DFT results

formula; system; functional; remark; intrinsic coercive field from the path's steepest slope (forward) [MV/cm]; intrinsic coercive field from the path's steepest slope (backward) [MV/cm]
polar orthorhombic (Pca21) HfO2 with Gd on 6.25% of the cation sites and compensating vacancies on 1.56% of the O sites; biaxially strained (-3%) (001) film, single Hf30Gd2O63 SQS, coherent polarization reversal by exchange of the polar and nonpolar spacer layers; r2SCAN meta-GGA; "the same calculation in r2SCAN+rVV10 missed its lab check; real films switch at far lower fields"; 15.8; 10.4
layered Y-doped Pca2₁ HfO2, Y on 12.5% of cation sites filling adjacent cation planes ⊥ b in turn, with compensating vacancies on 3.12% of O sites; shift-across path via Pbcm (O crosses the cation planes), homogeneous reversal, Hf28Y4O62 cell, zero stress; r2SCAN+rVV10; "this method missed its lab check; real films switch at far lower fields"; 17.8; 19.3
Pca21 ZrO2 with N replacing 1.56% of the anions and H replacing 1.56% of the anions; no applied stress, Zr32O62NH supercell, polarization reversed uniformly by way of the tetragonal phase; GGA-PBEsol; "the same calculation in r2SCAN+rVV10 missed its lab check; real films switch at far lower fields"; 10.2; 9.7
wurtzite GaN with Be on 16.7% of the cation sites and Hf on 16.7% of the cation sites; stress-free, one quasi-random Ga32Be8Hf8N48 cell, uniform polarization reversal through the layered hexagonal structure; DFT-LDA; "the same calculation in r2SCAN+rVV10 missed its lab check; real films switch at far lower fields"; 25.4; 24.8
polar orthorhombic (Pca21) ZrO2; (011) film at +3% biaxial strain, uniform polarization reversal with the polar and spacer layers swapping roles; r2SCAN+rVV10; "this method missed its lab check; real films switch at far lower fields"; 7.7; 7.7
wurtzite BeO with Zn on 4.17% of the cation sites; stress-free, one quasi-random Be46Zn2O48 cell, uniform polarization reversal through the layered hexagonal structure; DFT-LDA; "the same calculation in r2SCAN+rVV10 missed its lab check; real films switch at far lower fields"; 48.5; 48.3
wurtzite GaN co-doped with Mg (4.17% of cation sites) and Ta (2.08% of cation sites); zero stress, one Ga45Mg2TaN48 SQS supercell, coherent switching path through the planar layered-hexagonal structure; r2SCAN meta-GGA; "the same calculation in r2SCAN+rVV10 missed its lab check; real films switch at far lower fields"; 36.4; 36.5
wurtzite Al0.75Sc0.25N co-doped with Zn (2.08% of cation sites) and Hf (2.08% of cation sites); zero stress, one Al34Sc12HfZnN48 SQS supercell, coherent switching path through the planar layered-hexagonal structure; GGA-PBEsol; "the same calculation in r2SCAN+rVV10 missed its lab check; real films switch at far lower fields"; 12.7; 11.9
wurtzite AlN co-doped with Mg (8.33% of cation sites) and Si (8.33% of cation sites); (0001) film with ε_xx = ε_yy = 0% in the film plane, one Al40Mg4Si4N48 SQS supercell, all dipoles reversed together via the layered hexagonal structure; r2SCAN+rVV10; "this method missed its lab check; real films switch at far lower fields"; 38.8; 39.2
polar orthorhombic (Pca21) HfO2 with In on 6.25% of the cation sites and compensating vacancies on 1.56% of the O sites; biaxially strained (+2%) (111) film, single Hf30In2O63 SQS, coherent polarization reversal by exchange of the polar and nonpolar spacer layers; r2SCAN meta-GGA; "the same calculation in r2SCAN+rVV10 missed its lab check; another path to the same state is lower; real films switch at far lower fields"; 10.4; 11.9
polar orthorhombic (Pca21) ZrO2 with uncompensated vacancies on 3.12% of the O sites; (111) film at 0% biaxial strain, Zr32O62 cell, uniform polarization reversal with the polar and spacer layers swapping roles; r2SCAN meta-GGA; "the same calculation in r2SCAN+rVV10 missed its lab check; real films switch at far lower fields"; 10.9; 7.2
wurtzite AlN co-doped with Ca (8.33% of cation sites) and Zr (8.33% of cation sites); (0001) film with ε_xx = ε_yy = -2% in the film plane, one Al40Ca4Zr4N48 SQS supercell, all dipoles reversed together via the layered hexagonal structure; GGA-PBEsol; "the same calculation in r2SCAN+rVV10 missed its lab check; real films switch at far lower fields"; 37.1; 35.4
polar orthorhombic (Pca21) Hf0.75Zr0.25O2 with Si on 3.12% of the cation sites; stress-free, one quasi-random Hf23Zr8SiO64 cell, uniform polarization reversal through the tetragonal structure; r2SCAN meta-GGA; "the same calculation in r2SCAN+rVV10 missed its lab check; the tetragonal structure is distorted; real films switch at far lower fields"; 9.1; 8.4
anion-doped polar o-HfO2 with 1.56% of the anion sites occupied by C and 1.56% of the O sites vacant as charge compensation; no applied stress, Hf32CO62 supercell, polarization reversed uniformly by way of the tetragonal phase; DFT-LDA; "the same calculation in r2SCAN+rVV10 missed its lab check; real films switch at far lower fields"; 12.2; 12.4
anion-doped polar o-Hf0.5Zr0.5O2 with 3.12% of the anion sites occupied by N and 1.56% of the O sites vacant as charge compensation; (111) film, +2% biaxial strain, Hf16Zr16O61N2 SQS cell, homogeneous polarization switching via Pbcm with O crossing the cation planes; DFT-LDA; "the same calculation in r2SCAN+rVV10 missed its lab check; real films switch at far lower fields"; 19.9; 18.4
polar orthorhombic (Pca21) ZrO2 with V on 3.12% of the cation sites and N on 1.56% of the anion sites; stress-free, one quasi-random Zr31VO63N cell, uniform polarization reversal through the tetragonal structure; DFT-LDA; "the same calculation in r2SCAN+rVV10 missed its lab check; real films switch at far lower fields"; 9.8; 11.6
polar orthorhombic (Pca21) HfO2 with Sc on 12.5% of the cation sites and W on 6.25% of the cation sites; stress-free, one quasi-random Hf26Sc4W2O64 cell, uniform polarization reversal with oxygen crossing the cation planes, through Pbcm; r2SCAN+rVV10; "this method missed its lab check; real films switch at far lower fields"; 19.2; 20.4
wurtzite AlN with Zn on 4.17% of the cation sites and Ge on 4.17% of the cation sites; stress-free, one quasi-random Al44Zn2Ge2N48 cell, uniform polarization reversal through the layered hexagonal structure; GGA-PBEsol; "the same calculation in r2SCAN+rVV10 missed its lab check; real films switch at far lower fields"; 29.6; 29.7
wurtzite AlN co-doped with Li (4.17% of cation sites) and Ta (4.17% of cation sites); zero stress, one Al44Li2Ta2N48 SQS supercell, coherent switching path through the planar layered-hexagonal structure; r2SCAN meta-GGA; "the same calculation in r2SCAN+rVV10 missed its lab check; real films switch at far lower fields"; 23.9; 22.2
wurtzite AlN co-doped with Zn (16.7% of cation sites) and Hf (16.7% of cation sites); (0001) film with ε_xx = ε_yy = -3% in the film plane, one Al32Zn8Hf8N48 SQS supercell, all dipoles reversed together via the layered hexagonal structure; r2SCAN meta-GGA; "the same calculation in r2SCAN+rVV10 missed its lab check; real films switch at far lower fields"; 46.1; 43.6
polar orthorhombic (Pca21) Hf0.5Zr0.5O2 with Er on 6.25% of the cation sites and compensating vacancies on 1.56% of the O sites; (111) film at -2% biaxial strain, one quasi-random Hf15Zr15Er2O63 cell, uniform polarization reversal with oxygen crossing the cation planes, through Pbcm; GGA-PBEsol; "the same calculation in r2SCAN+rVV10 missed its lab check; real films switch at far lower fields"; 16.4; 15.1
polar orthorhombic (Pca21) Hf0.5Zr0.5O2 with Ba on 3.12% of the cation sites and compensating vacancies on 1.56% of the O sites; 0% biaxially strained (111) film, disorder represented by a single Zr16Hf15BaO63 SQS, concerted polarization flip along the tetragonal pathway; DFT-LDA; "the same calculation in r2SCAN+rVV10 missed its lab check; real films switch at far lower fields"; 11.7; 5.0
wurtzite AlN with Ca on 8.33% of the cation sites and Sn on 8.33% of the cation sites; stress-free, one quasi-random Al40Ca4Sn4N48 cell, uniform polarization reversal through the layered hexagonal structure; DFT-LDA; "the same calculation in r2SCAN+rVV10 missed its lab check; real films switch at far lower fields"; 25.3; 24.3
w-ZnO with 12.5% La and 6.25% compensating vacancies on the cation sublattice; zero stress, one Zn39La6O48 SQS supercell, coherent switching path through the planar layered-hexagonal structure; r2SCAN+rVV10; "this method missed its lab check; real films switch at far lower fields"; 17.7; 14.7
Pca2₁ ZrO2 with an uncompensated oxygen-vacancy concentration of 1.56% of the O sublattice; (001) film, biaxial strain of 0%, Zr32O63 cell, uniform switching where the spacer layers take over the polar role and vice versa; GGA-PBEsol; "the same calculation in r2SCAN+rVV10 missed its lab check; real films switch at far lower fields"; 11.1; 9.2
polar orthorhombic (Pca21) Hf0.5Zr0.5O2 with Sr on 6.25% of the cation sites and compensating vacancies on 3.12% of the O sites; biaxially strained (0%) (111) film, single Hf15Zr15Sr2O62 SQS, coherent polarization reversal by exchange of the polar and nonpolar spacer layers; r2SCAN+rVV10; "this method missed its lab check; real films switch at far lower fields"; 6.1; 2.2
polar orthorhombic (Pca21) ZrO2 with Ba on 6.25% of the cation sites and compensating vacancies on 3.12% of the O sites; (111) film at 0% biaxial strain, one quasi-random Zr30Ba2O62 cell, uniform polarization reversal with oxygen crossing the cation planes, through Pbcm; DFT-LDA; "the same calculation in r2SCAN+rVV10 missed its lab check; real films switch at far lower fields"; 17.3; 15.2
polar orthorhombic (Pca21) HfO2 with Sr on 6.25% of the cation sites and compensating vacancies on 3.12% of the O sites; (001) film at 0% biaxial strain, one quasi-random Hf30Sr2O62 cell, uniform polarization reversal with the polar and spacer layers swapping roles; r2SCAN+rVV10; "this method missed its lab check; real films switch at far lower fields"; 9.2; 5.8
polar orthorhombic (Pca21) ZrO2 with Ce on 6.25% of the cation sites; (001) film at +3% biaxial strain, one quasi-random Zr30Ce2O64 cell, uniform polarization reversal with oxygen crossing the cation planes, through Pbcm; GGA-PBEsol; "the same calculation in r2SCAN+rVV10 missed its lab check; real films switch at far lower fields"; 13.5; 13.4
polar orthorhombic (Pca21) Hf0.5Zr0.5O2 with Be on 3.12% of the cation sites and compensating vacancies on 1.56% of the O sites; (001) film, 0% biaxial strain, Zr16Hf15BeO63 SQS cell, homogeneous polarization switching via Pbcm with O crossing the cation planes; GGA-PBEsol; "the same calculation in r2SCAN+rVV10 missed its lab check; real films switch at far lower fields"; 15.3; 15.3
polar orthorhombic (Pca21) ZrO2 with Lu on 6.25% of the cation sites and compensating vacancies on 1.56% of the O sites; biaxially strained (0%) (001) film, single Zr30Lu2O63 SQS, coherent polarization reversal by exchange of the polar and nonpolar spacer layers; GGA-PBEsol; "the same calculation in r2SCAN+rVV10 missed its lab check; real films switch at far lower fields"; 7.7; 6.3
polar orthorhombic (Pca21) Hf0.5Zr0.5O2 with Se on 3.12% of the anion sites; zero stress, one Hf16Zr16O62Se2 SQS supercell, coherent switching path through the t-phase; GGA-PBEsol; "the same calculation in r2SCAN+rVV10 missed its lab check; the tetragonal structure is distorted; real films switch at far lower fields"; 15.7; 13.6